cubic SrF2 [Fm-3m], (111) surface, 6.8 Å film by GGA-PBEsol (remark: doubtful: it includes the strain energy of another functional's geometry) => surface energy 0.40 J/m² [experimental value: surface energy = 0.356 J/m² (single crystal, (111) face, cleavage)]
BiSbSeTe2 [P21/m], sheet, 1 layer by SevenNet-0+D3(BJ) (machine-learned potential) => cleavage energy 0.39 J/m²
Bi2AsSbSe3Te3, isolated sheet by r2SCAN meta-GGA (remark: doubtful: it includes the strain energy of another functional's geometry) => formation energy -0.17 eV per atom
VCo2Si [Fm-3m], (110) surface, 8.0 Å film by RPBE => density of states within about 0.2 eV of the Fermi level 0.741 states/eV per atom, spin polarisation near the Fermi level 46.17 %, largest spin moment on one atom 0.932 μB
Ti3Si3N8 [P-6, #174], Sb at the Ti position, 1 of 6 replaced by DFT-LDA (remark: doubtful) => net spin moment of the cell 0.008 μB, largest spin moment on one atom 0.002 μB
NbWS2Se2, neutral Se vacancy (next to 2 Nb and 1 W) in a sheet, 36-atom supercell by r2SCAN meta-GGA => density of states within about 0.4 eV of the Fermi level 0.383 states/eV per atom
HgZnSTe [R3m, #160], neutral antisite Hg on the S sublattice, 28-atom supercell by GGA-PBE (remark: doubtful: the result may have an error that comes from the set-up or the analysis) => mean outward shift of the defect site's first shell of neighbours 0.496 Å
Mg2Zn2S3Se [P3m1, #156] by revPBE (remark: doubtful: it includes the strain energy of another functional's geometry) => formation energy -1.03 eV per atom
(11-20)-oriented ferroelectric lithium metatantalate surface [R3c, #161], 5.1-Å-thick slab by CHGNet 0.3.0 (machine-learned potential) => surface energy 0.82 J/m²
HfZrGe2O8 [I-4, #82] by GGA-PBE (remark: doubtful: it includes the strain energy of another functional's geometry) => formation energy -2.54 eV per atom
MnPdGe, (10-10)-cut slab, thickness ≈ 10 Å, Hf substituted for the outermost Pd by GGA-PBEsol => work function 3.77 eV
(100)-oriented PtNiGe2 surface [Pmn21, #31], 7.2-Å-thick slab by vdW-DF-cx => work function 4.81 eV
Sn2GeN4 [P21/m, #11] by GGA-PBEsol (remark: doubtful) => hole mass (harmonic mean over directions) 4.358 m_e
L12 CuPt3 [Pm-3m] by MACE-MPA-0 (machine-learned potential) => formation energy -0.10 eV per atom
(001)-oriented BaLa2ZrO6 surface [P21/c, #14], 12.0-Å-thick slab by GGA-PBEsol => mean distance to the nearest neighbour 2.148 Å, distance between the film's outermost nuclei 10.59 Å, shortest distance between two atoms 1.971 Å
MnSb2Se4 [P-1, #2], neutral Sb interstitial, 28-atom supercell, referenced to the pure elements by PET-OMat-S (machine-learned potential) (remark: not the ground state; doubtful: it includes the strain energy of another functional's geometry) => formation energy 1.54 eV
ordered MoSe0.5Te1.5 [P21/m, #11], isolated sheet, 1 monolayer by GGA-PBEsol => calculated band gap 1.17 eV
Hf2GaSb3 [P-4m2], neutral Sb-on-Hf antisite, 24-atom cell, from the pure elements by GGA-PBE (remark: doubtful: it includes the strain energy of another functional's geometry) => formation energy 3.42 eV
RbNiCl3 [P63/mmc] by HSE06 hybrid DFT => largest spin moment on one atom 1.645 μB [experimental value: ordered moment = 1.5 μB (hexagonal, for Ni, 4.2 K)]
(0001)-oriented Cu2Al3 surface [P-3m1, #164], 5.1-Å-thick slab by revPBE => work function 4.26 eV
Sc3Ta3Ga2N2 [Amm2] by GGA-PBEsol => volume 15.1 Å³ per atom
In2Ga3AlSb6 [P1], neutral In-on-Sb antisite (site 1 of 6), 24-atom cell by GGA-PBE => mean outward shift of the defect site's first shell of neighbours -0.002 Å, largest shift of a host atom 0.099 Å
(0001)-oriented rhombohedral elemental antimony surface [R-3m, #166], 18.4-Å-thick slab by WC (remark: doubtful: it includes the strain energy of another functional's geometry) => surface energy 0.28 J/m²
SnPbGe2Si20 [P1] by GGA-PBE (remark: doubtful: the gap is so narrow that the bands may be inverted) => hole mass (harmonic mean over directions) 0.195 m_e